Calculated properties

[r2SCAN+rVV10] rutile-phase TiO2, (100) film at -1% biaxial strain, space group Pnnm (remark: not checked against measurements): mean bond length of Ti = 1.949 Å, shortest bond of Ti = 1.937 Å, effective coordination number of Ti = 6, largest displacement of Ti from its ideal site = 0.00 Å, largest displacement of O from its ideal site = 0.04 Å
[r2SCAN+rVV10] scandium- and fluorine-doped TiO2 anatase (1 Sc in place of titanium and 1 F in place of oxygen in 16 formula units), stress-free Pmm2 phase, lowest-energy configuration sampled (remark: not checked against measurements): mean bond length of Ti = 1.942 Å, shortest bond of Ti = 1.837 Å, effective coordination number of Ti = 5.9, largest displacement of Ti from its ideal site = 0.12 Å, mean bond length of Sc = 2.070 Å, shortest bond of Sc = 2.009 Å
[r2SCAN+rVV10] rutile TiO2 supercell (8 formula units) containing 1 interstitial H plus 1 Y substituting for Ti, lowest-energy configuration found, zero stress, space group P1 (remark: not checked against measurements): mean bond length of Ti = 1.936 Å, shortest bond of Ti = 1.843 Å, effective coordination number of Ti = 5.4, largest displacement of Ti from its ideal site = 0.28 Å, mean bond length of Y = 2.208 Å, shortest bond of Y = 2.178 Å
[r2SCAN+rVV10] anatase TiO2 with 2 Al for Ti and 1 O vacancy in 12 formula units, lowest arrangement found, stress-free, space group C2/m (remark: not checked against measurements): mean bond length of Ti = 1.930 Å, shortest bond of Ti = 1.788 Å, effective coordination number of Ti = 5.7, largest displacement of Ti from its ideal site = 0.30 Å, mean bond length of Al = 1.838 Å, shortest bond of Al = 1.808 Å
[r2SCAN+rVV10] brookite TiO2 with 2 Al for Ti and 2 Sb for Ti in 8 formula units, most stable ordering identified (P-1), optimized at zero stress (remark: not checked against measurements; the brookite cell's phonons weren't tested): mean bond length of Ti = 1.948 Å, effective coordination number of Ti = 5.9, mean bond length of Sb = 1.977 Å, effective coordination number of Sb = 6, mean bond length of Al = 1.906 Å, effective coordination number of Al = 5.9
[r2SCAN+rVV10] α-PbO2-type TiO2 with 1 V for Ti and 1 N for O in 8 formula units, lowest arrangement found, stress-free, space group P1 (remark: not checked against measurements; the α-PbO2-type cell's phonons weren't tested): mean bond length of Ti = 1.941 Å, effective coordination number of Ti = 5.5, mean bond length of V = 1.823 Å, effective coordination number of V = 4.4
[r2SCAN+rVV10] α-PbO2-type TiO2 with 1 Si for Ti in 8 formula units, stress-free, space group C2 (remark: not checked against measurements; the α-PbO2-type cell's phonons weren't tested): mean bond length of Ti = 1.939 Å, effective coordination number of Ti = 5.6, mean bond length of Si = 1.803 Å, effective coordination number of Si = 5.9
[r2SCAN+rVV10] anatase TiO2 with 5 Zr for Ti in 8 formula units, one quasi-random cell, stress-free, space group P2 (remark: not checked against measurements): mean bond length of Ti = 1.967 Å, effective coordination number of Ti = 5.9, mean bond length of Zr = 2.079 Å, effective coordination number of Zr = 5.9
[r2SCAN+rVV10] anatase polymorph of TiO2 with 1 O-site vacancy and substitution of 2 Ti by Ga per 12 formula units, most stable ordering identified (C2/m), optimized at zero stress (remark: not checked against measurements): mean bond length of Ti = 1.932 Å, effective coordination number of Ti = 5.7, mean bond length of Ga = 1.903 Å, effective coordination number of Ga = 4.8
[r2SCAN+rVV10] nitrogen-doped TiO2 anatase with interstitial hydrogen (1 N in place of O and 1 H_int in 16 formula units), unstressed, most stable arrangement identified, Pm space group (remark: not checked against measurements): mean bond length of Ti = 1.948 Å, shortest bond of Ti = 1.885 Å, effective coordination number of Ti = 5.9, largest displacement of Ti from its ideal site = 0.04 Å, largest displacement of O from its ideal site = 0.14 Å, largest displacement of N from its ideal site = 0.37 Å
[r2SCAN+rVV10] α-PbO2-type TiO2 with 2 Zn for Ti and 4 Ta for Ti in 12 formula units, lowest arrangement found, stress-free, space group P-1 (remark: not checked against measurements; the α-PbO2-type cell's phonons weren't tested): mean bond length of Ti = 1.934 Å, effective coordination number of Ti = 5.4, mean bond length of Ta = 1.973 Å, effective coordination number of Ta = 5.6, mean bond length of Zn = 2.070 Å, effective coordination number of Zn = 5.4
[r2SCAN+rVV10] anatase-type TiO2 with Ti-site co-doping by 1 Al and 1 Ta per 8 formula units, most stable ordering identified (P-42m), optimized at zero stress (remark: not checked against measurements): mean bond length of Ti = 1.945 Å, effective coordination number of Ti = 5.9, mean bond length of Al = 1.906 Å, effective coordination number of Al = 6, mean bond length of Ta = 1.972 Å, effective coordination number of Ta = 6